Task: estimate the LDA result for tetragonal Al4SbAs2P (P-42m) (remark: doubtful: it includes the strain energy of another functional's geometry).
Answer: excess enthalpy over a mechanical mixture of P-43m Al4As3P and P-43m Al4Sb3P 20.99 meV/atom

Task: estimate the PBEsol0 result for tetragonal Al4Sb2AsP (P-42m) (remark: doubtful: it includes the strain energy of another functional's geometry).
Answer: excess enthalpy over a mechanical mixture of P-43m Al4As3P and P-43m Al4Sb3P 20.20 meV/atom